O_i point defect near the interface of a-SiO2 on a-InGaZnO4 (1.8 Å into the amorphous SiO2 from interface 1, bonded to 2 Si at charge +2, bonded to 2 Si at charge -2) was studied in r2SCAN (remark: one site in one model; one charge is only metastable; includes a wider rearrangement of the stack; the defect moves or rebonds away from this site; not converged with the cell's size; the same calculation in HSE06 missed its lab check), where its ε(+1/0) − E_VBM, a-InGaZnO4 equals -0.06 eV.